First-principles data

Task: estimate the HSE06 + Boltzmann transport with a constant mean free path result for fluorite-type H$_2$Nb (r2SCAN structure) (remark: the same calculation in r2SCAN missed its lab check).
Answer: effective carrier density derived from the magnitude of the averaged Hall coefficient at 295 K 4.72 ×10²² cm⁻³ and μ$_H$/λ at 295 K (mean free path λ in nm) 1.64 cm2/V·s

Q: What does r²SCAN + SOC + Boltzmann transport with a constant mean free path give for rhombohedral As$_2$Cu$_4$Sr (R-3m, no. 166) (r2SCAN structure) (remark: the same calculation in r2SCAN missed its lab check)?
A: The effective carrier density derived from the magnitude of the averaged Hall coefficient at 295 K is 1.12 ×10²² cm⁻³ and the μ$_H$/λ at 295 K (mean free path λ in nm) is 1.73 cm2/V·s.

Q: What does r²SCAN + Boltzmann transport with a constant mean free path give for C14 Laves phase CaLi$_2$ (P6$_3$/mmc, no. 194) (r2SCAN structure) (remark: this method missed its lab check; the bands' parts of the mean Hall coefficient nearly cancel, so unequal scattering could change even its sign)?
A: The effective carrier density derived from the magnitude of the averaged Hall coefficient at 295 K is 17.5 ×10²² cm⁻³ and the μ$_H$/λ at 295 K (mean free path λ in nm) is 0.263 cm2/V·s.

Task: estimate the PBEsol + Boltzmann transport with a constant mean free path result for A15 SbTa$_3$ (r2SCAN structure) (remark: the same calculation in r2SCAN missed its lab check).
Answer: effective carrier density derived from the magnitude of the averaged Hall coefficient at 295 K 1.43 ×10²² cm⁻³ and μ$_H$/λ at 295 K (mean free path λ in nm) 1.44 cm2/V·s

Q: What does HSE06 + Boltzmann transport with a constant mean free path give for 1T-PdTe$_2$ (r2SCAN structure) (remark: the same calculation in r2SCAN missed its lab check; without dispersion, so weakly bound layers or chains may lie too far apart)?
A: The effective carrier density derived from the magnitude of the averaged Hall coefficient at 295 K is 1.31 ×10²² cm⁻³ and the μ$_H$/λ at 295 K (mean free path λ in nm) is 3.20 cm2/V·s.

Task: estimate the PBEsol + Boltzmann transport with a constant mean free path result for orthorhombic Ba$_3$Pb$_5$ (Cmcm, no. 63) (r2SCAN structure, axes b < a < c) (remark: the same calculation in r2SCAN missed its lab check).
Answer: effective carrier density derived from the magnitude of the averaged Hall coefficient at 295 K 7.34 ×10²² cm⁻³ and μ$_H$/λ at 295 K (mean free path λ in nm) 0.219 cm2/V·s

Task: estimate the r²SCAN + SOC + Boltzmann transport with a constant mean free path result for Sc2Ir (Fd-3m) (r2SCAN structure) (remark: the same calculation in r2SCAN missed its lab check).
Answer: effective carrier density derived from the magnitude of the averaged Hall coefficient at 295 K 1.29 ×10²² cm⁻³ and μ$_H$/λ at 295 K (mean free path λ in nm) 1.28 cm2/V·s

Task: estimate the r²SCAN + Boltzmann transport with a constant mean free path result for orthorhombic AlCaPd (Pbcm, no. 57) (r2SCAN structure, axes c < a < b) (remark: this method missed its lab check; so anisotropic that a polycrystal's value can lie far from the mean).
Answer: effective carrier density derived from the magnitude of the averaged Hall coefficient at 295 K 1.16 ×10²² cm⁻³ and μ$_H$/λ at 295 K (mean free path λ in nm) 2.57 cm2/V·s

Task: estimate the HSE06 + Boltzmann transport with a constant mean free path result for Mo2OsB2 (Pnnm) (r2SCAN structure, axes c < a < b) (remark: the same calculation in r2SCAN missed its lab check).
Answer: effective carrier density derived from the magnitude of the averaged Hall coefficient at 295 K 5.46 ×10²² cm⁻³ and μ$_H$/λ at 295 K (mean free path λ in nm) 0.913 cm2/V·s

Task: estimate the r²SCAN + Boltzmann transport with a constant mean free path result for hexagonal AgSb$_3$Zr$_5$ (P6$_3$/mcm, no. 193) (r2SCAN structure) (remark: this method missed its lab check; so anisotropic that a polycrystal's value can lie far from the mean).
Answer: effective carrier density derived from the magnitude of the averaged Hall coefficient at 295 K 0.585 ×10²² cm⁻³ and μ$_H$/λ at 295 K (mean free path λ in nm) 4.13 cm2/V·s

Task: estimate the r²SCAN + Boltzmann transport with a constant mean free path result for tetragonal BePd$_2$ (I4/mmm, no. 139) (r2SCAN structure) (remark: this method missed its lab check; the bands' parts of the mean Hall coefficient nearly cancel, so unequal scattering could change even its sign).
Answer: effective carrier density derived from the magnitude of the averaged Hall coefficient at 295 K 23.3 ×10²² cm⁻³ and μ$_H$/λ at 295 K (mean free path λ in nm) 0.295 cm2/V·s

Task: estimate the r²SCAN + Boltzmann transport with a constant mean free path result for tetragonal BNi$_2$ (I4/mcm, no. 140) (r2SCAN structure) (remark: this method missed its lab check).
Answer: effective carrier density derived from the magnitude of the averaged Hall coefficient at 295 K 14.2 ×10²² cm⁻³ and μ$_H$/λ at 295 K (mean free path λ in nm) 0.570 cm2/V·s

Q: What does r²SCAN + Boltzmann transport with a constant mean free path give for Ta3AlC2 (P63/mmc) (r2SCAN structure) (remark: this method missed its lab check; the bands' parts of the mean Hall coefficient nearly cancel, so unequal scattering could change even its sign)?
A: The effective carrier density derived from the magnitude of the averaged Hall coefficient at 295 K is 0.414 ×10²² cm⁻³ and the μ$_H$/λ at 295 K (mean free path λ in nm) is 1.92 cm2/V·s.

Task: estimate the r²SCAN + Boltzmann transport with a constant mean free path result for orthorhombic Ca$_2$LiSi$_3$ (Pnnm, no. 58) (r2SCAN structure, axes c < a < b) (remark: this method missed its lab check; so anisotropic that a polycrystal's value can lie far from the mean; numerically unsure, as it hardly conducts in one direction).
Answer: effective carrier density derived from the magnitude of the averaged Hall coefficient at 295 K 0.604 ×10²² cm⁻³

Q: What does PBEsol + Boltzmann transport with a constant mean free path give for fluorite-type In$_2$Pt (r2SCAN structure) (remark: the same calculation in r2SCAN missed its lab check)?
A: The effective carrier density derived from the magnitude of the averaged Hall coefficient at 295 K is 9.78 ×10²² cm⁻³ and the μ$_H$/λ at 295 K (mean free path λ in nm) is 0.672 cm2/V·s.

Task: estimate the r²SCAN + SOC + Boltzmann transport with a constant mean free path result for tetragonal Bi$_3$In$_4$Pb (I4/mcm, no. 140) (r2SCAN structure) (remark: the same calculation in r2SCAN missed its lab check; without dispersion, so weakly bound layers or chains may lie too far apart; so anisotropic that a polycrystal's value can lie far from the mean).
Answer: effective carrier density derived from the magnitude of the averaged Hall coefficient at 295 K 4.62 ×10²² cm⁻³ and μ$_H$/λ at 295 K (mean free path λ in nm) 0.374 cm2/V·s